First-principles data

## Na2SrCo(PO4)2 (space group No. 14), element: Na
DFT-r2SCAN results
average binding energy of the Na atoms: 3.73 eV/atom
average open-circuit voltage (OCV) for full sodium removal: 3.73 V
Na-induced volumetric strain with respect to the empty framework: 11.2 %
ΔE vs. competing phases (all Na extracted): 37 meV/atom
theoretical gravimetric energy density (Na-ion cathode): 522 Wh/kg

## NaMnAsO4 (space group No. 148), element: Na
r2SCAN+U results
average binding energy of the Na atoms: 4.03 eV/atom
average open-circuit voltage (OCV) for full sodium removal: 4.03 V
Na-induced volumetric strain with respect to the empty framework: 35.7 %
ΔE vs. competing phases (all Na extracted): 180 meV/atom
energy above hull after full Na removal: 180 meV/atom

## Na2NiTiO4 (space group Pmma), element: Na
r2SCAN+U results
average binding energy of the Na atoms: 3.64 eV/atom
average open-circuit voltage (OCV) for full sodium removal: 3.64 V
Na-induced volumetric strain with respect to the empty framework: 23.0 %
ΔE vs. competing phases (all Na extracted): 224 meV/atom
theoretical gravimetric energy density (Na-ion cathode): 901 Wh/kg

## NaSrCo2F7 (space group No. 74), element: Na
DFT-r2SCAN results
average binding energy of the Na atoms: 4.39 eV/atom
average open-circuit voltage (OCV) for full sodium removal: 4.39 V
Na-induced volumetric strain with respect to the empty framework: 1.6 %
ΔE vs. competing phases (all Na extracted): 61 meV/atom
theoretical gravimetric energy density (Na-ion cathode): 326 Wh/kg

## Na2Mn2As2O7(AsO4) (space group No. 1), element: Na
r2SCAN+U results
average binding energy of the Na atoms: 3.64 eV/atom
average open-circuit voltage (OCV) for full sodium removal: 3.64 V
Na-induced volumetric strain with respect to the empty framework: 21.0 %
ΔE vs. competing phases (all Na extracted): 39 meV/atom
average voltage for full Na extraction: 3.64 V

## NaLaNiRuO6 (space group No. 7), element: Na
r2SCAN+U results
average binding energy of the Na atoms: 4.30 eV/atom
average open-circuit voltage (OCV) for full sodium removal: 4.30 V
Na-induced volumetric strain with respect to the empty framework: 2.5 %
ΔE vs. competing phases (all Na extracted): 156 meV/atom
strain ε_max on complete Na removal: 1.2 %

## NaZnP (space group No. 129), element: Na
HSEsol results
average binding energy of the Na atoms: 2.04 eV/atom
average open-circuit voltage (OCV) for full sodium removal: 2.04 V
Na-induced volumetric strain with respect to the empty framework: 65.5 %
ΔE vs. competing phases (all Na extracted): 571 meV/atom
theoretical bandgap after full sodium extraction: 0.00 eV

## NaMn4O8 (space group No. 12), element: Na
r2SCAN+U results
average binding energy of the Na atoms: 3.33 eV/atom
average open-circuit voltage (OCV) for full sodium removal: 3.33 V
Na-induced volumetric strain with respect to the empty framework: 23.8 %
ΔE vs. competing phases (all Na extracted): 52 meV/atom
average voltage for full Na extraction: 3.33 V

## Na2CoP2O7 (space group No. 15), element: Na
DFT-HSE06 results
average binding energy of the Na atoms: 4.49 eV/atom
average open-circuit voltage (OCV) for full sodium removal: 4.49 V
Na-induced volumetric strain with respect to the empty framework: 10.0 %
theoretical bandgap after full sodium extraction: 1.82 eV
theoretical gravimetric energy density (Na-ion cathode): 864 Wh/kg